- tetragonal BaScSn (space group P4/nmm): DFT-r2SCAN c-axis resistivity scaling figure of merit (ρ_0λ) 24.56 10⁻¹⁶ Ω m²
- hexagonal niobium(IV) selenide (space group P6_3/mmc): DFT-r2SCAN c-axis resistivity scaling figure of merit (ρ_0λ) 54.21 10⁻¹⁶ Ω m²
- tetragonal HfZrInAl (space group P4mm), in the unit cell of HfTiInAl: DFT-PBEsol (remark: doubtful) c-axis resistivity scaling figure of merit (ρ_0λ) 28.92 10⁻¹⁶ Ω m²
- hexagonal Ti2AgPtGa2 (space group P-6m2): DFT-r2SCAN c-axis resistivity scaling figure of merit (ρ_0λ) 4.721 10⁻¹⁶ Ω m²
- tetragonal RuCo2Al3 (space group P4/mmm): DFT-r2SCAN c-axis resistivity scaling figure of merit (ρ_0λ) 20.37 10⁻¹⁶ Ω m²
- hexagonal SrCd2Ag3 (space group P6/mmm): DFT-r2SCAN c-axis resistivity scaling figure of merit (ρ_0λ) 9.216 10⁻¹⁶ Ω m²
- cubic titanium(IV) carbide, +1.5% uniaxial deformation along [001]: TM c-axis resistivity scaling figure of merit (ρ_0λ) 22.22 10⁻¹⁶ Ω m², E(ε) − E(0) 3.146 meV atom⁻¹, uniaxial stress (+ tensile, − compressive) 7.136 GPa
- tetragonal BaMgPt2Zn (space group I-4m2): DFT-r2SCAN c-axis resistivity scaling figure of merit (ρ_0λ) 20.63 10⁻¹⁶ Ω m²